Simulation summary

At the rev-vdW-DF2 level, an ordered monolayer of the phosphonic acid C18H39O3P (R-PO(OH)2 → RPO3H* + ½ H2, R = octadecyl) on bare Co(0001) (3.81 molecules per nm², 1 per cell) (remark: this kind of calculation missed its lab check) shows a z_max(molecules) − z_max(uncoated surface), excluding H atoms of 17.4 Å.